* the gas-phase dissociation Ni(CO)3(NCMe) → Ni(CO)2(NCMe) + CO, NCMe: acetonitrile: B2GP-PLYP-D3(BJ)//ωB97X-D3(BJ) (remark: not checked against measurements) bond dissociation energy at 0 K 1.73 eV
* gas-phase dissociation Nb(NtBu)(OH) → Nb(NtBu) + OH: CCSD(T)//ωB97X-D3(BJ) (remark: not checked against measurements; a ground state's spin is unsure) bond dissociation energy at 0 K 4.89 eV
* gas-phase dissociation Ta(NtBu)(NH2) → Ta(NtBu) + NH2: CCSD(T)//ωB97X-D3(BJ) (remark: not checked against measurements; spin-contaminated) bond dissociation energy at 0 K 4.10 eV
* gas-phase dissociation YCl2(OSiMe3) → YCl2 + OSiMe3: CCSD(T)//ωB97X-D3(BJ) (remark: not checked against measurements) bond dissociation energy at 0 K 5.96 eV
* the gas-phase dissociation Mg(EtCp)(NH2) → Mg(EtCp) + NH2: B2GP-PLYP-D3(BJ)//ωB97X-D3(BJ) (remark: not checked against measurements) bond dissociation energy at 0 K 3.55 eV
* gas-phase dissociation InCl3(OMe2) → InCl2(OMe2) + Cl: CCSD(T)//ωB97X-D3(BJ) (remark: not checked against measurements) bond dissociation energy at 0 K 3.99 eV
* gas-phase dissociation Ge(dmae)2 → Ge(dmae) + dmae, dmae: 2-dimethylaminoethoxo: PBE0-D3(BJ)//ωB97X-D3(BJ) (remark: not checked against measurements) bond dissociation energy at 0 K 3.83 eV
* gas-phase dissociation Cu(nacnac)(CNMe) → Cu(CNMe) + nacnac, CNMe: methyl isocyanide, nacnac: N,N'-dimethyl-2,4-pentanediiminato: r2SCAN-D4//ωB97X-D3(BJ) (remark: not checked against measurements) bond dissociation energy at 0 K 4.40 eV